Calculated properties

When the reaction O-Zr(NMe2)3* + O3 → O-Zr(NMe2)2(NMeCH2-OOOH)* (oxidant's insertion; following O-H* + Zr(NMe2)4 → O-Zr(NMe2)3* + HNMe2; the grafted Zr is bonded to one O and one OH of the surface) on SiO₂(101) surface (α-cristobalite) bearing 4.9 OH/nm² as single silanols (1.63 nm² cell) is calculated with rev-vdW-DF2//r²SCAN+rVV10 (remark: not checked against measurements; a higher saddle may lie on the way; a lower path may exist; a spin crossing wasn't calculated; an electron probably moves on adsorption; its electronic state is in doubt; one determinant describes ozone poorly; other bonds change too; the starting surface has a lower form; the surface has already gained unpaired spins), the energy barrier measured from the adsorbed state is 0.94 eV.
We ran RPBE//r²SCAN+rVV10 on the etch step (*Si)2(*SiCl)SiCl + HCl(g) → (*Si)(*SiCl)SiCl2 + *SiH (HCl breaking the Si-Si back bond; doped with As; As in place of a subsurface Si, two bonds from the site) on Si(100)-(2×1), with one Cl on each dimer atom (1.18 nm² cell) (remark: r2SCAN+rVV10 missed its lab check on barriers; a lower path may exist; a state is metallic, and so sensitive to the k-mesh; for very heavy doping, and the dopant's effect is uncertain by about 0.1 eV; other bonds change too) and found that its activation energy Ea with respect to the adsorbed reactant state is 2.16 eV, its relative TS energy (separated reactants = 0) is 2.23 eV, its activation energy Ea of the reverse reaction from an intermediate is 0.94 eV and its overall energy barrier (largest rise from any state to a later one) is 2.23 eV.
When the reaction Ga(C2H5)3(g) → Ga(C2H5)2* + C2H5* (dissociative adsorption; Ga(C2H5)2 goes to the As atom and C2H5 to the In atom) at a threefold atom at the trench's edge and the dimer atom that it bears (bare In and bare As) on clean InAs(001)-(2×4)β2 (2.96 nm² cell) is calculated with HSE06-D3(BJ)//r²SCAN+rVV10 (remark: r2SCAN+rVV10 missed its lab check on barriers), the energy barrier measured from the adsorbed state is 0.00 eV, the saddle-point energy relative to the separated reactants is -1.20 eV, the backward reaction barrier is 0.46 eV and the overall energy barrier (largest rise from any state to a later one) is 0.00 eV.
When the etch step (*Ge)Si(OH)3 + HCl(g) → *GeH + SiCl(OH)3(g) (HCl breaking the last Si-Ge back bond) on Ge(111) surface with each topmost Ge atom bonded to one H atom (1.25 nm² cell) is calculated with rev-vdW-DF2//r²SCAN+rVV10 (remark: r2SCAN+rVV10 missed its lab check on barriers), the activation energy Ea with respect to the adsorbed reactant state is 1.10 eV, the relative TS energy (separated reactants = 0) is 0.74 eV and the ΔE‡_rev (adsorbed products → TS) is 1.51 eV.
When the etch step (*N)3SiF + HF(g) → (*N)2SiF2 + *NH (HF breaking the Si-N back bond, with a neighbouring group of the surface as the proton's relay) on a-Si₃N₄ surface at coverages of 4.3 nm⁻² for NH₂ and 4.3 nm⁻² for NH (at the Si that starts bonded to F at 1.61, N at 1.74, N at 1.74 and N at 1.75 Å, whose 1.74 Å bond breaks, 1.16 nm² cell) is calculated with RPBE//r²SCAN+rVV10 (remark: r2SCAN+rVV10 missed its lab check on barriers; a higher saddle may lie on the way; a proton is already shared or passed in the adsorbed state; its edge-sharing tetrahedra may be unusually reactive; one patch of a glass that a learned potential made; one site of one small amorphous model; the saddle covers only a later part of the step; the surface is metastable, as it has a lower form), the activation energy Ea with respect to the adsorbed reactant state is 2.06 eV.
We ran HSE06-D3(BJ)//r²SCAN+rVV10 with a CCSD(T) cluster correction on the reaction SnCl3* + H* → SnCl2* + HCl(g) (elimination from an adsorbed fragment; the group's Cl leaves with the other site's H, and its Sn atom bonds to that site) at two bonded surface atoms (Ge-SnCl3 and Ge-H) on otherwise H-covered Si(110) (1.25 nm² cell) (remark: not checked against measurements; no saddle was found) and found that its barrier height ΔE‡ is 2.15 eV and its overall ΔE‡ including the desorption step (greatest rise from any state to any that follows it) is 2.15 eV.
When the reaction Si2Cl6 → SiCl3* + SiCl3* (dissociative adsorption; SiCl3 = trichlorosilyl) on clean w-ZnO(101̄0) (1.34 nm² cell) is calculated with rev-vdW-DF2//r²SCAN+rVV10 (remark: r2SCAN+rVV10 missed its lab check on barriers), the energy barrier measured from the adsorbed state is 0.31 eV, the saddle-point energy relative to the separated reactants is -0.67 eV, the backward reaction barrier is 1.88 eV and the overall energy barrier (largest rise from any state to a later one) is 0.31 eV.
We ran rev-vdW-DF2//r²SCAN+rVV10 on the reaction AlMe3 → AlMe2* + Me* (dissociative adsorption) on Al(111) clean surface (1.10 nm² cell) (remark: r2SCAN+rVV10 missed its lab check on barriers) and found that its energy barrier measured from the adsorbed state is 0.18 eV, its saddle-point energy relative to the separated reactants is -0.47 eV, its backward reaction barrier is 0.06 eV and its overall energy barrier (largest rise from any state to a later one) is 0.18 eV.
We ran RPBE//r²SCAN+rVV10 on the reaction H2(g) + CH3* → H* + CH4(g) (exchange with a surface group; the molecule's H atom bonds to the surface group's C atom, and the rest of the molecule stays on the surface) at a surface In atom on otherwise clean InN(11-20) (a neighbouring N bears H, 1.40 nm² cell) (remark: not checked against measurements) and found that its energy barrier measured from the adsorbed state is 1.31 eV, its saddle-point energy relative to the separated reactants is 1.40 eV, its ΔE‡_rev (adsorbed products) is 1.39 eV and its Ea,overall incl. desorption (largest energy increase from any state to a later one) is 1.40 eV.
We ran HSE06-D3(BJ)//r²SCAN+rVV10 on the etch step (*C)3Si• + COF2(g) → (*C)3SiF + COF(g) (the dangling bond taking F from COF2) on 4H-SiC(0001), with one H on each top Si atom (0.98 nm² cell) (remark: this method missed its lab check on barriers; on the hexagonally stacked one of this polytype's two terraces; semilocal DFT tends to lower or remove radicals' barriers) and found that its activation energy Ea with respect to the adsorbed reactant state is 1.11 eV, its relative TS energy (separated reactants = 0) is 0.95 eV, its ΔE‡_rev (adsorbed products → TS) is 2.34 eV and its effective activation energy Ea,eff (largest rise from any state to any subsequent state, desorption included) is 1.11 eV.
When the ligand transfer O* + NbF5 → O-NbF4* + F*, which hands F to a top Sn atom (originally bonded to 5 O) on clean rutile SnO₂(110) surface (1.29 nm² cell) is calculated with rev-vdW-DF2//r²SCAN+rVV10 (remark: not checked against measurements; sensitive to the slab's thickness; the ligand ends on another atom; the saddle may be that of another motion), the energy barrier from the adsorbed state is 0.18 eV, the transition-state energy vs. reactants at infinite separation is -1.69 eV, the backward reaction barrier is 0.56 eV and the overall barrier (largest rise from any state to a later one) is 0.18 eV.
We ran RPBE//r²SCAN+rVV10 on the reaction O-GaMe2* + H2O → O-GaMe(OH)* + CH4 (co-reactant's ligand exchange; following O-H* + GaMe3 → O-GaMe2* + CH4; the grafted Ga is bonded to one O and one OH of the surface) on hydroxylated α-Al2O3(0001), with 15.3 bridging OH per nm² (1.37 nm² cell) (remark: r2SCAN+rVV10 missed its lab check on barriers) and found that its reaction barrier with respect to the adsorbed initial state is 1.09 eV, its relative energy of the TS (separated reactants = 0) is 0.85 eV and its ΔE‡_rev (adsorbed products → TS) is 1.56 eV.
We ran r²SCAN on r²SCAN+rVV10 geometries on the reaction Zn-O + H2O → Zn-OH + H-O of one molecule with one Zn-O bond in amorphous ZnSnO₃ network (at one 2.06 Å bond picked as typical, with the attacked Zn bonded to 4 O, and the leaving O to 3 Zn and 1 Sn at angles of 86°, 109° and 118° to the bond) (remark: barely checked against measurements; a learned potential made the glass; other bonds change too; probably about 0.2 eV too low, to judge by coupled cluster on molecules; the search is unsure in glasses with a metal; includes the molecule's move from another atom, where it may react more easily) and found that its reaction barrier measured from the molecule's most stable state beside the bond is 0.27 eV.
When the ligand transfer F* + AlH(CH3)2 → H* + AlF(CH3)2, which hands H to a top Al atom (originally bonded to 6 F) on 6-fold site of α-AlF₃(011̄2) (1.92 nm² cell) is calculated with ωB97M-V//r²SCAN+rVV10 (remark: r2SCAN+rVV10 missed its lab check on barriers; a higher saddle may lie on the way; a lower path may exist), the reaction barrier with respect to the path's starting point is 1.07 eV, the transition-state energy vs. reactants at infinite separation is -0.68 eV, the barrier for the reverse step, starting from the adsorbed products is 2.14 eV and the Ea,overall (largest rise from any state to a later one, incl. desorption) is 2.81 eV.
When the reaction O-InCl2* + H2O → O-InCl(OH)* + HCl (co-reactant's ligand exchange; following O-H* + InCl3 → O-InCl2* + HCl; the grafted In is bonded to one O and one OH of the surface) on hydroxylated bixbyite In2O3(111), with 3.4 bridging OH per nm² (1.78 nm² cell) is calculated with ωB97M-V//r²SCAN+rVV10 (remark: r2SCAN+rVV10 missed its lab check on barriers; a higher saddle may lie on the way; the saddle may be that of another motion), the energy barrier measured from the adsorbed state is 1.69 eV, the saddle-point energy relative to the separated reactants is 0.64 eV, the ΔE‡_rev (referenced to an intermediate) is 0.13 eV and the Ea,overall incl. desorption (largest energy increase from any state to a later one) is 1.94 eV.